Simulation summary

r²SCAN+rVV10//rev-vdW-DF2 gives solid Zn(hmds)2 (P21/c phase, molecular solid, 4 formula units in each primitive cell) (remark: the same calculation in rev-vdW-DF2 missed its lab check on differences between like compounds; melting and decomposition are ignored; a very soft mode may overstate the entropy and pressure) a log₁₀(P_sat/Pa) at 25 °C of -0.6.

PBE0-D4//rev-vdW-DF2 gives solid Ti(C5H4tBu)(C5H7N2)Cl2 (C5H7N2 has SMILES Cc1cc(C)[n-]n1) (P1̄ phase, molecular solid, 2 formula units in each primitive cell) (remark: the same calculation in rev-vdW-DF2 missed its lab check on differences between like compounds; melting and decomposition are ignored; this method overstates metal-organics' vapor pressures, on average over tenfold) a log₁₀(P_sat/Pa) at 25 °C of -1.5, a log₁₀(P_sat/Pa) at 100 °C of 2.3, a log₁₀(P_sat/Pa) at 150 °C of 4.1, a log₁₀(P_sat/Pa) at 200 °C of 5.5 and a sublimation temperature T_sub at a vapour pressure of 1 mmHg of 368 K.

PBE0-D4//rev-vdW-DF2 predicts that solid MgNb2(C2H6O)2(OEt)12 (C2H6O has SMILES CCO) (P1̄ molecular solid, Z(prim) = 1, ordered approximant of a disordered structure) (remark: the same calculation in rev-vdW-DF2 missed its lab check on differences between like compounds; melting and decomposition are ignored; this method overstates metal-organics' vapor pressures, on average over tenfold) has a log₁₀(P_sat/Pa) at 25 °C of -0.4, a log₁₀(P_sat/Pa) at 125 °C of 5.4, a log₁₀(P_sat/Pa) at 175 °C of 7.3, a log₁₀(P_sat/Pa) at 225 °C of 8.8 and a sublimation temperature T_sub at a vapour pressure of 1 mmHg of 335 K.

rev-vdW-DF2 predicts that solid Hf2(acac)2(OiPr)6 (molecular crystal, P1̄, Z = 1 per primitive cell, hypothetical packing taken from the Zr analogue) (remark: this method missed its lab check on differences between like compounds; melting and decomposition are ignored; this method overstates metal-organics' vapor pressures, on average over tenfold; this functional's sublimation energies depend on the pseudopotentials) has a log₁₀(P_sat/Pa) at 25 °C of -6.3, a log₁₀(P_sat/Pa) at 100 °C of -0.5, a log₁₀(P_sat/Pa) at 150 °C of 2.2, a log₁₀(P_sat/Pa) at 200 °C of 4.3 and a sublimation temperature T_sub at a vapour pressure of 1 mmHg of 422 K.

PBE0-D4//rev-vdW-DF2 gives solid Os(C9H5F3N3)2(CO)2 (C9H5F3N3 has SMILES FC(F)(F)c1cc(-c2ccccn2)[n-]n1) (P2/c molecular crystal, primitive cell of 4 formula units, disorder represented by an ordered model) (remark: the same calculation in rev-vdW-DF2 missed its lab check on differences between like compounds; melting and decomposition are ignored; this method overstates metal-organics' vapor pressures, on average over tenfold; a very soft mode may overstate the entropy and pressure) a log₁₀(P_sat/Pa) at 25 °C of -8.7, a log₁₀(P_sat/Pa) at 175 °C of 0.2, a log₁₀(P_sat/Pa) at 225 °C of 2.0, a log₁₀(P_sat/Pa) at 275 °C of 3.4 and a sublimation temperature T_sub at a vapour pressure of 1 mmHg of 502 K.